Calculations on the initial uptake of tris(acetylacetonato)ruthenium with no inhibitor on amorphous WO3 with 4.1 OH per nm² (a model of tungsten's native oxide) versus amorphous Si3N4 with 4.3 NH2 and 4.3 NH per nm² (precursor at 10 Pa) with transition-state theory on rev-vdW-DF2//r2SCAN+rVV10 (no better than guessing on published processes) (remark: this method missed its lab check on sticking probabilities; first steps on ideal surfaces, not a film's selectivity; one patch of a glass that a learned potential made; the slab has a lower form; this approach missed its lab check on selectivity; uptake on oxidised W may be too high) yield a log10 of the uptake rate on oxidised W over that on Si3N4 (150 °C) of 12.2, a log10 of the uptake rate on oxidised W over that on Si3N4 (250 °C) of 9.9 and a log10 of the uptake rate on oxidised W over that on Si3N4 (350 °C) of 8.3.